At the HSE level, Ni1 V4 Zn1 (P4/mmm, No. 123) shows a lowest optical phonon frequency at Γ (imaginary shown as negative) of 80.93 cm-1.
At the PET-OMat-S (machine-learned potential) level, Cd3Zn2Te5 (R3m) (+1.5% uniaxial strain along [11-20]) shows a total energy per atom referenced to zero strain of 0.962 meV atom⁻¹ and a uniaxial stress (tension positive) of 0.615 GPa.
At the r²SCAN level, Hg1 Na2 S4 Si1 (I4̄2m, No. 121) shows a lowest optical phonon frequency at Γ (imaginary shown as negative) of 44.95 cm-1.
According to r²SCAN, Ag1 Al2 K1 S4 (I4̄2m, No. 121) has a theoretical E_gap of 2.26 eV.
At the HSE level, Br1 Cl1 I2 Rb2 (Cm, No. 8) (+3.38% [001]/[010] shear strain) shows a theoretical E_gap of 2.96 eV.
At the MACE-MPA-0 (machine-learned potential) level, TiRhNi2 (I4/mmm) shows a cell volume per atom of 12.9 Å^3/atom.
According to r²SCAN, Ca1 F6 V1 Zn1 (P312, No. 149) (+3.6% biaxial strain parallel to (0001), zero out-of-plane strain) has a net magnetization of 0.33 μ_B/atom.
At the HSE level, Cd1 Se1 Te3 Zn3 (Amm2, No. 38) shows a theoretical lowest direct band-gap energy E_dir of 1.811 eV.